Computed values

[DD-r2SCANH with spin-orbit coupling] orthorhombic SbSBr (space group Pnma), r2SCAN+rVV10 optimized structure: calculated min. direct gap = 2.70 eV; vs measured: band gap = 2.2 eV (single crystal, photoconductivity spectrum)